At the PBE0-D3(BJ)/SMD//B3LYP-D4 with no outer waters level, the aqueous conversion of [Ta(HPO4)(OH)3(H2O)2] (distorted octahedral, singlet, ligand bound by 1 phosphoryl O, protonated at phosphoryl O) to [Ta(H2PO4)(OH)4(H2O)] (octahedral, singlet, ligand bound by 1 phosphoryl O, protonated at phosphoryl O ×2) (balanced by liquid water; ligand, in any protonation state: phosphate) (remark: not checked against measurements) shows a change in standard Gibbs free energy at 25 °C of -4.0 kJ mol⁻¹. According to PBE0-D3(BJ)/SMD//B3LYP-D4 with no outer waters, the aqueous conversion of [Ce(H3SiO4)(H2O)7]³⁺ (square antiprismatic, singlet, ligand bound by 1 O, protonated at O ×3) to [Ce(H3SiO4)(H2O)6]³⁺ (capped octahedral, singlet, ligand bound by 1 O, protonated at O ×3) (balanced by liquid water; ligand, in any protonation state: silicate) (remark: not checked against measurements) has a change in standard Gibbs free energy at 25 °C of 9.0 kJ mol⁻¹. According to ωB97M-V/SMD//B3LYP-D4 with no outer waters, the aqueous conversion of [NbO(HPO4)(OH)2(H2O)]⁻ (distorted octahedral, singlet, ligand bound by 2 phosphoryl O, protonated at phosphoryl O) to [NbO(HPO4)(OH)2]⁻ (square pyramidal, singlet, ligand bound by 2 phosphoryl O, protonated at phosphoryl O) (balanced by liquid water; ligand, in any protonation state: phosphate) (remark: not checked against measurements) has a change in standard Gibbs free energy at 25 °C of 4.5 kJ mol⁻¹. According to r2SCAN-D4/SMD//B3LYP-D4 with no outer waters, the aqueous conversion of [Zn(P2O7)(H2O)4]²⁻ (octahedral, singlet, ligand bound by 2 phosphoryl O) to [Zn(P2O7)(H2O)3]²⁻ (trigonal bipyramidal, singlet, ligand bound by 2 phosphoryl O) (balanced by liquid water; ligand, in any protonation state: pyrophosphate) (remark: not checked against measurements) has a change in standard Gibbs free energy at 25 °C of 6.9 kJ mol⁻¹. At the r2SCAN-D4/SMD//B3LYP-D4 with no outer waters level, the conversion of singlet distorted octahedral [TaO(OH)$_{3}$(H$_{2}$O)$_{2}$] to singlet trigonal bipyramidal [Ta(OH)$_{5}$] in aqueous solution (equation balanced using liquid H2O) (remark: not checked against measurements) shows a change in standard Gibbs free energy at 25 °C of 3.8 kJ mol⁻¹. According to LC-ωPBE-D3(BJ)/SMD//B3LYP-D4 with no outer waters, the aqueous conversion of [Zn(C6H5O7)(OH)(H2O)]²⁻ (distorted trigonal bipyramidal, singlet, ligand bound by 1 alcohol OH and 2 carboxyl O, protonated at coordinated alcohol O) to [Zn(C6H5O7)(OH)]²⁻ (tetrahedral, singlet, ligand bound by 1 alcohol OH and 2 carboxyl O, protonated at coordinated alcohol O) (balanced by liquid water; ligand, in any protonation state: citrate) (remark: not checked against measurements) has a change in standard Gibbs free energy at 25 °C of -7.7 kJ mol⁻¹. According to PBE0-D3(BJ)/SMD//B3LYP-D4 with no outer waters, the aqueous conversion of [Zn(C2HO4)(H2O)4]⁺ (octahedral, singlet, ligand bound by 2 carboxyl O, protonated at carboxyl O) to [Zn(C2HO4)(H2O)3]⁺ (trigonal bipyramidal, singlet, ligand bound by 2 carboxyl O, protonated at carboxyl O) (balanced by liquid water; ligand, in any protonation state: oxalate) (remark: not checked against measurements) has a change in standard Gibbs free energy at 25 °C of 7.7 kJ mol⁻¹. According to LC-ωPBE-D3(BJ)/SMD//B3LYP-D4 with no outer waters, the aqueous conversion of [Fe(C2H8NO)2(OH)2(H2O)2]³⁺ (octahedral, sextet, ligand bound by 2 alcohol OH, protonated at amine N ×2 and coordinated alcohol O ×2) to [Fe(C2H7NO)2(H2O)3]³⁺ (octahedral, sextet, ligand bound by 1 alcohol O, 1 alcohol OH and 1 amine N, protonated at amine N and coordinated alcohol O) (balanced by liquid water; ligand, in any protonation state: ethanolamine) (remark: not checked against measurements) has a change in standard Gibbs free energy at 25 °C of -4.6 kJ mol⁻¹. At the ωB97M-V/SMD//B3LYP-D4 with no outer waters level, the aqueous conversion of [CoF(H2O)5]⁺ (octahedral, quartet) to [CoF(H2O)4]⁺ (trigonal bipyramidal, quartet) (equation balanced using liquid H2O) (remark: not checked against measurements) shows a change in standard Gibbs free energy at 25 °C of 17.1 kJ mol⁻¹. According to ωB97M-V/SMD//B3LYP-D4 with no outer waters, the aqueous conversion of [La(NH2OH)(H2O)7]³⁺ (dodecahedral, singlet, ligand bound by 1 O on N, protonated at amine N) to [La(NH2OH)(H2O)8]³⁺ (capped square antiprismatic, singlet, ligand bound by 1 O on NH, protonated at coordinated O on N) (balanced by liquid water; ligand, in any protonation state: hydroxylamine) (remark: not checked against measurements) has a change in standard Gibbs free energy at 25 °C of -1.5 kJ mol⁻¹. At the PBE0-D3(BJ)/SMD//B3LYP-D4 with no outer waters level, the aqueous conversion of [Ni(C2H6NO)(H2O)4]⁺ (octahedral, triplet, ligand bound by 1 alcohol O and 1 amine N) to [Ni(C2H7NO)(OH)(H2O)3]⁺ (octahedral, triplet, ligand bound by 1 alcohol OH and 1 amine N, protonated at coordinated alcohol O) (balanced by liquid water; ligand, in any protonation state: ethanolamine) (remark: not checked against measurements) shows a change in standard Gibbs free energy at 25 °C of 6.8 kJ mol⁻¹. According to PBE0-D3(BJ)/SMD//B3LYP-D4 with no outer waters, the aqueous conversion of [Cu(C4H4NO2)(H2O)4]⁺ (square pyramidal, doublet, ligand bound by 1 amide N) to [Cu(C4H4NO2)(H2O)5]⁺ (octahedral, doublet, ligand bound by 1 amide N) (balanced by liquid water; ligand, in any protonation state: succinimidate) (remark: not checked against measurements) has a change in standard Gibbs free energy at 25 °C of 6.6 kJ mol⁻¹.